Crystal; Space group; Case; Theory; Remark; Result
amorphous In-Ga-O with In:Ga = 1:1; -; "O atom (bonded to 1 In and 2 Ga; 2.80 Å from the defect) at an O vacancy with one H 4.3 Å away (charge -1; as H on metal; the missing O was bonded to 1 In and 2 Ga; the metals nearest to the vacant site are Ga at 1.6 Å, Ga at 1.7 Å, In at 1.8 Å, Ga at 2.7 Å and Ga at 4.2 Å)"; HSE06 on r²SCAN geometries; "such values missed their lab check; a learned potential made the glass; metals trap two of the electrons, and in HSE06 such forms are almost never as stable as charge +1"; ¹⁷O NMR quadrupolar coupling parameter C_Q 5.21 MHz
NH3* → NH2* + H* on Rh(211) already carrying 5.6 × 10¹⁴ Cl adatoms/cm²; -; slab cell with a surface area of 1.07 nm²; rev-vdW-DF2; "this method missed its lab check on clean surfaces' barriers; the barrier may be too high, as the path starts above the reactants' lowest state; the layer rearranges into a higher form than its reference, and a lower one may exist; any barrier to entering the layer is left out"; transition-state energy referenced to the vapor-phase reactant 0.23 eV
gaseous Co(CO)(NO)(thf); -; name: carbonyl(nitrosyl)(tetrahydrofuran)cobalt; ωB97M-V//ωB97X-D3(BJ); "not checked against measurements; spin-contaminated"; "ionisation energy (vertical) 6.62 eV; AIE 6.31 eV; adiabatic electron affinity (AEA) with the anion as a loose complex of fragments 0.79 eV"
pristine GaN(10-10); -; "surface Ga atom (bonded to 3 N, and to O of the adsorbate; 0.1 Å below the adsorbate-free surface's top heavy atom) beside reacted AlMe2(OiPr) (split into C4H10AlO (on Ga and N) and CH3 (on Ga)), areal coverage of 1.01 per square nanometer"; HSE06 ΔSCF on r²SCAN+rVV10 geometries; "its lab check passed, but had no case like this; other products may be lower"; Ga 2p3/2 BE shift from the substrate signal 0.34 eV
amorphous oxide with a metal composition of In:Ga:Zn = 1:3:2; -; 12 In atoms, pristine structure from quench run 8; DFT-r2SCAN; "not checked against measurements; a learned potential made the glass"; "σ of the initial-state In 1s CLS over atoms 0.22 eV; lowest In 1s core-electron binding energy (CEBE) shift from the site average in the initial-state picture -0.30 eV; maximum initial-state In 1s CLS (site BE minus the atoms' mean BE) 0.46 eV"
4H-SiC (P63mc) with V on 6.25% of the Si sites (3.0×10²¹ cm⁻³); -; periodic array of neutral dopants, site beside 4 C (quasi-cubic), at the undoped r2SCAN lattice, no spin-orbit coupling; DFT-r2SCAN; not checked against measurements; "calculated average majority-spin V d-level energy in the gap above the valence-band edge 1.58 eV; calculated bottom of the majority-spin V d level in the gap, above the valence band edge 1.37 eV; calculated upper edge of the majority-spin vanadium d level in the band gap above the valence-band maximum 1.90 eV; fractional occupation of the majority-spin V d level within the gap 50 %; vanadium share of the majority-spin V d band in the band gap 83 %"
cubic Ni; Fm-3m; P at an interstitial site (P_i), ferromagnetic host, exposed to PH3 and H2 at 1 bar each, provided no compound precipitates; r²SCAN on rescaled RPBE geometries; "not checked against measurements; this functional tends to overestimate metals' moments"; "log10 of the equilibrium concentration of dissolved P in atoms per host atom at 100 °C -23.2; log10 of the equilibrium concentration of dissolved P in atoms per host atom at 400 °C -12.7; log10 of the equilibrium concentration of dissolved P in atoms per host atom at 800 °C -7.6"
reaction of SiCl(CH3)2(OH) with H2O to form SiCl(CH3)(OH)2 and CH4 in the gas phase; -; -; PBE0-D3(BJ)//ωB97X-D3(BJ); -; ΔHr(T = 298 K) -103.3 kJ mol⁻¹
(101) face of α-cristobalite (SiO2) bearing 4.9 single silanols (≡Si–OH) per square nanometre; -; "reaction O-TaCl3(OH)* + H2O → O-TaCl2(OH)2* + HCl (co-reactant's ligand exchange; following O-H* + TaCl5 → O-TaCl4* + HCl and then O-TaCl4* + H2O → O-TaCl3(OH)* + HCl; the grafted Ta is bonded to one O and one OH of the surface), A_cell = 1.63 nm²"; HSE06-D3(BJ)//r²SCAN+rVV10 with a ωB97M-V cluster correction; "not checked against measurements; includes a rearrangement of the surface"; initial-state adsorption energy ΔE_ads (negative if energetically favourable) -1.02 eV
monoclinic HfO2; P21/c; Y atom occupying a Hf lattice site paired with a Lu atom occupying a Hf lattice site (YHf–LuHf), charge -1, spin 1/2, about C1 symmetry, nucleus: Lu with 7 O at 2.16 to 2.29 Å, part of the defect, 2.24 Å from the atom with the most spin; PBEsol on HSE06 geometries; this charge is never the stable one; spin density integrated over the atom's Voronoi cell 0.012 electrons
amorphous In-Ga-Zn oxide (In:Ga:Zn = 5:1:6); -; "O atom (bonded to 1 In and 2 Zn; 2.90 Å from the defect) at an O vacancy with one H 2.4 Å away (charge -1; as H on metal; the missing O was bonded to 1 In and 2 Zn; the metals nearest to the vacant site are Zn at 1.5 Å, Zn at 1.6 Å, In at 2.4 Å, Zn at 2.8 Å and Zn at 2.9 Å)"; HSE06 on r²SCAN geometries; "such values missed their lab check; a learned potential made the glass; it may ionize in a larger cell; metals trap two of the electrons, and in HSE06 such forms are almost never as stable as charge +1"; ¹⁷O NMR quadrupolar coupling parameter C_Q 4.15 MHz
(0001)-oriented wurtzite Ga0.67Sc0.33N between shorted (111)-oriented palladium electrodes; -; 8-cation-plane alloy film, zigzag-chain minority-cation order, Pd (fcc) strained to match, abrupt contacts, single-domain state, planes indexed from the contact P points away from; r²SCAN+rVV10; not checked against measurements; "local cation–anion polar displacement normal to the interface at cation plane 1 0.54 Å; local cation–anion polar displacement normal to the interface at cation plane 2 0.58 Å; local cation–anion polar displacement normal to the interface at cation plane 3 0.58 Å; local cation–anion polar displacement normal to the interface at cation plane 4 0.58 Å; local cation–anion polar displacement normal to the interface at cation plane 5 0.58 Å; local cation–anion polar displacement normal to the interface at cation plane 6 0.58 Å"
hafnon (HfSiO4); -; Ge atom occupying a Hf lattice site (GeHf), charge +1, spin 1/2, about C1 symmetry, nucleus: Ge with 6 O at 1.89 to 2.01 Å, part of the defect, 2.91 Å from the atom with the most spin; DFT-HSE06; the isotropic part lacks core polarization; "a_iso(⁷³Ge) -0.59 MHz; ⁷³Ge axial hyperfine parameter b (defined by A∥ = a + 2b) 0.04 MHz"
hexagonal Ru; P63/mmc; interstitial N paired with Ti substituting for Ru, 1.98 Å pair in a 96-site cell, 4 host atoms common to both first shells, N–Ru coordination number 5; RPBE on rescaled r²SCAN geometries; not checked against measurements; binding energy of the complex (positive if association is favoured) 0.851 eV
amorphous In-Ga-O with In:Ga = 1:5; -; "O atom (bonded to 2 Ga; 1.42 Å from the defect) at interstitial H (charge +1; as a hydroxyl; nearest metals Ga at 2.3 Å, Ga at 2.5 Å, In at 2.5 Å, Ga at 2.6 Å and Ga at 3.0 Å)"; HSE06 on r²SCAN geometries; "such values missed their lab check; a learned potential made the glass"; ¹⁷O NMR quadrupolar coupling parameter C_Q -5.09 MHz
alpha-Al2O3; R-3c; Hg on Al's site, charge 0, spin 1/2, about C1 symmetry, nucleus: O with 3 Al at 1.82 to 1.94 Å and 1 Hg at 2.08 Å, 3.0 Å from the atom with the most spin; r²SCAN on HSE06 geometries; in a test radical the isotropic part was over 25% off the all-electron value; "a_iso(¹⁷O) -13.7 MHz; ¹⁷O dipolar hyperfine coupling T (A∥ = a_iso + 2T) -14.7 MHz"
a-In2O3; -; reaction In-O + H2 → In-H + H-O of one molecule with one In-O bond, reacting bond 2.05 Å, picked for a low product, attacked In CN(O) = 5, leaving O CN(In) = 3, angles to the bond 100°/141°, in the product; r²SCAN+rVV10; "a learned potential made the glass; other bonds change too; reducing the cations instead may be far more favourable; the attacked bond doesn't fully break"; "Bader charge on the attacked In atom 1.76 e; atoms-in-molecules (AIM) net charge of the leaving oxygen -1.33 e; Bader charge of the molecule-derived attacking H -0.36 e; Bader charge of the transferred hydrogen 0.64 e"
polar orthorhombic (Pca21) ZrO2 with Al on 12.5% of the cation sites and compensating vacancies on 3.12% of the O sites, with the dopants clustered on neighbouring sites; -; stress-free, Zr28Al4O62 cell, single domain, axis 1 the long one and 3 along the polarization as counted from fluorite; DFT (LDA); "not checked against measurements; uncertain, as one strain is very soft"; "33 component of the piezoelectric strain tensor d -6.2 pm/V; 31 component of the piezoelectric strain tensor d -0.7 pm/V; 32 component of the piezoelectric strain tensor d -5.0 pm/V; 15 component of the piezoelectric strain tensor d -1.1 pm/V; 24 component of the piezoelectric strain tensor d 7.7 pm/V"
amorphous oxide with a metal composition of In:Ga:Zn = 3:1:1; -; "O atom (bonded to 2 In and 2 Zn; 2.97 Å from the defect) at an O vacancy (charge +2; the missing O was bonded to 3 In; nearest metals In at 2.4 Å, In at 2.5 Å, In at 3.0 Å, Zn at 3.1 Å and In at 3.2 Å)"; HSE06 on r²SCAN geometries; "such values missed their lab check; a learned potential made the glass"; ¹⁷O NMR quadrupolar coupling parameter C_Q 2.50 MHz
gaseous Te(CF3); -; name: (trifluoromethyl)tellurium; G0W0@ωB97X-D3(BJ)//ωB97X-D3(BJ); not checked against measurements; "IE of occupied level 13, numbered from the top with degenerate levels merged 23.5 eV; IE of occupied level 14, numbered from the top with degenerate levels merged 23.6 eV; IE of occupied level 15, numbered from the top with degenerate levels merged 38.2 eV; IE of occupied level 16, numbered from the top with degenerate levels merged 40.9 eV"
3C-SiC (F-43m) at a substitutional Tl doping level of 7.6×10²⁰/cm³ (1.56% of Si sites); -; periodic charge-neutral doping, pristine r2SCAN lattice constants, SOC not included; LAK on r²SCAN geometries; "not checked against measurements; one dopant per cell can't show mixed charge states"; number of delocalized host-band carriers per dopant atom 0.00
amorphous TiO2; -; one N2 molecule, at one cell's lowest site, centred 1.77 Å from the nearest atom of the undisturbed glass, closest contact N to O 2.40 Å; r²SCAN on r²SCAN+rVV10 geometries; "not checked against measurements; a learned potential made the glass; bonds of the glass change"; E_sol (vs. free gas, < 0 if bound) 1.14 eV
the aqueous oxidation of the Si-Si bond of SiH(OH)2-SiH3 (a cluster model of silicon) by peracetic acid with HF; -; 3 further explicit waters, etchant at 1 mol/L, its parts already together, multistep oxidation; LC-ωPBE-D3(BJ)/SMD//B3LYP-D4; "this method missed its lab check; the change with temperature is unreliable"; log10 of the Eyring rate constant per bond (s⁻¹) at 80 °C and 1 M preassociated etchant -1.2
aqueous conversion of [Ge(H2PO4)2(OH)3]⁻ (trigonal bipyramidal, singlet, ligand bound by 2 phosphoryl O, protonated at phosphoryl O ×4) to [Ge(HPO4)(H2PO4)(OH)2(H2O)]⁻ (trigonal bipyramidal, singlet, ligand bound by 2 phosphoryl O, protonated at phosphoryl O ×3); -; "balanced by liquid water; ligand, in any protonation state: phosphate"; PBE0-D3(BJ)/SMD//B3LYP-D4 with no outer waters; not checked against measurements; standard free energy change ΔG° at 25 °C -1.3 kJ mol⁻¹
clean GaP(110) surface; -; "reaction PH2C(CH3)3(g) → PHC(CH3)3* + H* (dissociative adsorption; PHC(CH3)3 goes to the Ga atom and H to the P atom) at two bonded surface atoms (bare Ga and bare P), A_cell = 1.25 nm²"; r²SCAN+rVV10; charges from the smooth valence density; "atoms-in-molecules (Bader) charge on the reacting gallium in the activated complex 0.83 e; atoms-in-molecules (Bader) charge on the reacting hydrogen in the activated complex 0.02 e"
non-crystalline Si3N4 with surface concentrations [NH2] = 4.3 nm⁻² and [NH] = 4.3 nm⁻²; -; etch step (*N)3Si(OH) + H2O(g) → (*N)2Si(OH)2 + *NH (H2O breaking the Si-N back bond), site: Si, initial bonds: O 1.65 Å, N 1.73 Å, N 1.78 Å, N 1.79 Å, bond broken: 1.79 Å, cell area: 1.16 nm²; rev-vdW-DF2//r²SCAN+rVV10; "not checked against measurements; one patch of a glass that a learned potential made; one site of one small amorphous model; the surface is metastable, as it has a lower form"; binding energy of the reactant to the surface (negative if bound) -0.80 eV
gaseous Mo(vtms)(CO)4; -; name: tetracarbonyl(vinyltrimethylsilane)molybdenum; G0W0@ωB97X-D3(BJ)//ωB97X-D3(BJ); "not checked against measurements; a structure keeps a stray imaginary mode"; "IE of occupied level 13, numbered from the top with degenerate levels merged 15.4 eV; IE of occupied level 14, numbered from the top with degenerate levels merged 15.6 eV; IE of occupied level 15, numbered from the top with degenerate levels merged 16.7 eV; IE of occupied level 16, numbered from the top with degenerate levels merged 17.8 eV; IE of occupied level 17, numbered from the top with degenerate levels merged 18.3 eV; IE of occupied level 18, numbered from the top with degenerate levels merged 18.7 eV"
GeO2 on Ge(001); -; "added F atom (bonded to 1 Ge at 1.73 Å; 0.7 Å into the amorphous GeO2 from the interface) at a Ge dangling bond (backed by two Ge and one O) with added F (charge 0; 0.1 Å into the Ge from the interface) in a stack"; HSE06 ΔSCF; "atoms' shifts narrowly missed their lab check; one small model of the interface"; Ge-VBM-referenced F 1s binding energy Eb with single-line calibration to experiment 683.91 eV
the gas-phase dissociative ionization e⁻ + SeH(NiPr2) → Se(NiPr2)⁺ + H + 2 e⁻; -; -; ωB97M-V//ωB97X-D3(BJ); not checked against measurements; thermochemical threshold at 0 K 9.95 eV
clean Au(111); -; ordered monolayer of the thiol C11H24OS (R-SH → RS* + ½ H2, R = 11-hydroxyundecyl); optB88-vdW on rev-vdW-DF2 geometries; "this kind of calculation missed its lab check; without the metal adatoms that real thiolates bind; without the herringbone reconstruction"; grafting density σ with minimum energy per molecule (σ = 3.92, 4.58 or 5.49) 4.58 molecules/nm²
cubic NiSi2; Fm-3m; Mn hopping between interstitial positions; RPBE on r²SCAN geometries; not checked against measurements; "migration energy for three-dimensional diffusion 3.31 eV; formation energy of the highest transition state for Mn migration, referenced to bulk Mn 3.52 eV"
bcc Nb; -; substitutional Re dopant (ReNb); DFT-PBEsol; "a doubtful electronic state; this method missed its lab check"; relaxation volume ΔV_rel -3.9 Å3